First-principles data

TiMoAl₂ [Immm] was studied in r²SCAN, where its ρ_calc equals 5.34 g/cc, its crystal binding energy relative to isolated atoms equals 4.76 eV atom⁻¹ and its density of states at the Fermi level equals 0.36 per eV per atom.

Within r²SCAN+rVV10, Hg₄InAsSe₄ [R3m] is found to have a ρ_calc of 7.54 g/cc, an energy above the lowest-energy combination of other phases of 42 meV per atom, a crystal binding energy relative to isolated atoms of 2.21 eV atom⁻¹ and a density of states at the Fermi level of 0.01 per eV per atom.

Within r²SCAN+U, Cs₂Ni₂Mo₃O₁₂ [P2₁3] is found to have a ρ_calc of 4.58 g/cc and an energy above the lowest-energy combination of other phases of -12 meV per atom.

Within r²SCAN+U, BaTi₂O₄ [Pnma] is found to have a ρ_calc of 5.54 g/cc and an energy above the lowest-energy combination of other phases of 105 meV per atom.

Within r²SCAN+U, Cu2In2O5 [P21212] is found to have a ρ_calc of 6.72 g/cc and an energy above the lowest-energy combination of other phases of 16 meV per atom.

RbBa3Ni2Ir2O12 [P-6m2] was studied in r²SCAN, where its ρ_calc equals 7.28 g/cc, its energy above the lowest-energy combination of other phases equals 26 meV per atom, its crystal binding energy relative to isolated atoms equals 4.95 eV atom⁻¹ and its density of states at the Fermi level equals 0.23 per eV per atom.

GeNbSbO₅ [P2₁/c] was studied in r²SCAN+rVV10, where its ρ_calc equals 5.34 g/cc, its energy above the lowest-energy combination of other phases equals 122 meV per atom and its crystal binding energy relative to isolated atoms equals 5.52 eV atom⁻¹.

Within r²SCAN+rVV10, Fe2HfSe4 [P-1] is found to have a ρ_calc of 6.17 g/cc, an energy above the lowest-energy combination of other phases of 22 meV per atom and a crystal binding energy relative to isolated atoms of 4.76 eV atom⁻¹.

Within r²SCAN, Mg₃NiTi₅N₉ [C2/m] is found to have a ρ_calc of 4.53 g/cc, an energy above the lowest-energy combination of other phases of 95 meV per atom, a crystal binding energy relative to isolated atoms of 5.63 eV atom⁻¹ and a density of states at the Fermi level of 0.17 per eV per atom.

Zr₂TiN₄ [Amm2] was studied in r²SCAN, where its ρ_calc equals 6.00 g/cc, its energy above the lowest-energy combination of other phases equals 47 meV per atom, its crystal binding energy relative to isolated atoms equals 6.76 eV atom⁻¹ and its density of states at the Fermi level equals 0.03 per eV per atom.

Experimentally, ZnGa2S4 (I-4) has a density of 3.7 g/cm³. Within r²SCAN, defect chalcopyrite ZnGa2S4 [I-4] is found to have a ρ_calc of 3.77 g/cc, an energy above the lowest-energy combination of other phases of -30 meV per atom and a crystal binding energy relative to isolated atoms of 3.60 eV atom⁻¹.

GeTaN₃ [I4̄m2] was studied in r²SCAN, where its ρ_calc equals 8.65 g/cc, its energy above the lowest-energy combination of other phases equals 198 meV per atom, its crystal binding energy relative to isolated atoms equals 5.80 eV atom⁻¹ and its density of states at the Fermi level equals 0.30 per eV per atom.

K3TiMnFeAs4 [Aem2] was studied in r²SCAN+rVV10, where its ρ_calc equals 3.43 g/cc, its energy above the lowest-energy combination of other phases equals 147 meV per atom, its crystal binding energy relative to isolated atoms equals 3.36 eV atom⁻¹ and its density of states at the Fermi level equals 0.07 per eV per atom.

PdIn2GeTe5 [P3m1] was studied in r²SCAN+rVV10, where its ρ_calc equals 6.40 g/cc, its energy above the lowest-energy combination of other phases equals 76 meV per atom, its crystal binding energy relative to isolated atoms equals 3.21 eV atom⁻¹ and its density of states at the Fermi level equals 0.12 per eV per atom.

In experiments on Fe2TiO5 (pseudobrookite, Cmcm), the density is 4.39 g/cm³. Within r²SCAN+U, Fe₂TiO₅ [Cmc2₁] is found to have a ρ_calc of 3.05 g/cc and an energy above the lowest-energy combination of other phases of 174 meV per atom.

CdGaSbSe [Pmn2₁] was studied in r²SCAN+rVV10, where its ρ_calc equals 5.60 g/cc and its crystal binding energy relative to isolated atoms equals 2.92 eV atom⁻¹.

Within r²SCAN+rVV10, Rb₃SeS₂ [Immm] is found to have a ρ_calc of 2.92 g/cc, an energy above the lowest-energy combination of other phases of 25 meV per atom and a crystal binding energy relative to isolated atoms of 2.97 eV atom⁻¹.

Within r²SCAN+U, HfVO₃ [R3c] is found to have a ρ_calc of 7.87 g/cc and an energy above the lowest-energy combination of other phases of 34 meV per atom.

Within r²SCAN, Pd₂Al₃O₇ [C2/m] is found to have a ρ_calc of 5.48 g/cc, an energy above the lowest-energy combination of other phases of 326 meV per atom, a crystal binding energy relative to isolated atoms of 5.18 eV atom⁻¹ and a density of states at the Fermi level of 0.34 per eV per atom.

Within r²SCAN+rVV10, K₃BSe₃ [P2₁/m] is found to have a ρ_calc of 2.98 g/cc, an energy above the lowest-energy combination of other phases of 14 meV per atom and a crystal binding energy relative to isolated atoms of 3.52 eV atom⁻¹.

Within r²SCAN, Nb₃Ge₅ [P4̄2₁m] is found to have a ρ_calc of 7.96 g/cc, an energy above the lowest-energy combination of other phases of 51 meV per atom, a crystal binding energy relative to isolated atoms of 5.15 eV atom⁻¹ and a density of states at the Fermi level of 0.43 per eV per atom.

CrTiO₃ [P1̄] was studied in r²SCAN+U, where its ρ_calc equals 4.79 g/cc and its energy above the lowest-energy combination of other phases equals 23 meV per atom.

CsSi [I41/acd] was studied in SCAN, where its ρ_calc equals 3.57 g/cc.

Ti₃BC [P2₁/m] (spin-unpolarized) was studied in r²SCAN, where its ρ_calc equals 4.51 g/cc, its crystal binding energy relative to isolated atoms equals 6.34 eV atom⁻¹ and its density of states at the Fermi level equals 0.537 per eV per atom.